{"compound": "orthorhombic Ge4 In1 Pd3 Sr2", "space_group": "C222", "system": "substitutional aluminum on the germanium site (site 2 of 3), substitution level 1/12", "method": "r2SCAN meta-GGA", "substitution energy [eV]": -0.42}
{"compound": "(110)-oriented monoclinic Ca2 Cr3 O8 surface", "space_group": "C2/m", "system": "5.1 Å thick layer", "method": "r2SCAN meta-GGA", "remark": "doubtful: it includes the strain energy of another functional's geometry", "surface energy [J/m2]": 0.71}
{"compound": "CuNiO2", "space_group": "I4122", "method": "r2SCAN meta-GGA", "density of states within about 0.4 eV of the Fermi level [states/eV per atom]": 0.510, "energy of mixing from CuO and NiO in the P42/mmc structure [meV/atom]": 6.906}
{"compound": "(010)-oriented orthorhombic Al1 B1 In1 P3 surface", "space_group": "Imm2", "system": "7.4 Å thick layer", "method": "HSEsol", "ionization energy [eV]": 5.04}